crystal	system	method	barrier ZPE correction (referenced to the adsorbed initial state) [eV]	zero-point vibrational energy (ZPVE) contribution to the transition state energy relative to isolated reactants [eV]	ZPE correction to E_ads (before reaction) [eV]	zero-point correction ΔE_ZPE to the energy of reaction from isolated reactants to isolated products [eV]
(111)-oriented silicon in which every top surface atom carries one H atom	etch step (*Si)GeF3 + HCl(g) → *SiH + GeClF3(g) (HCl breaking the last Ge-Si back bond), computational cell spanning 1.15 nm² in the surface plane	r²SCAN+rVV10	-0.09	-0.06	0.04	0.05